Simulation summary

We ran r²SCAN+U on Na2CoV2O4F6·2H2O (space group #14) and found that its shortest O–H bond length is 0.98 angstrom, its shortest V–O bond length is 1.63 angstrom, its shortest H–F bond length is 1.82 angstrom, its shortest V–F bond length is 1.85 angstrom, its shortest Co–O bond length is 2.03 angstrom and its shortest Na–F bond length is 2.23 angstrom.

We ran r2SCAN on Co4GaAl3 (space group #47) and found that its worst-axis ρ0λ is 26.2 ×10⁻¹⁶ Ω m² and its spin polarisation of the current is 0.0 %.